First-principles data

## MoOI2 adsorbed on Si-precovered Mo(110) with 14.3 Si atoms per nm², periodic surface cell of 1.12 square nanometres
RPBE//rev-vdW-DF2 results
remark: the same calculation in rev-vdW-DF2 missed its lab check on clean surfaces; the surface itself rearranges; an adsorbed state may be short-lived
change in adsorption energy relative to the clean surface (positive = weaker binding): 2.42 eV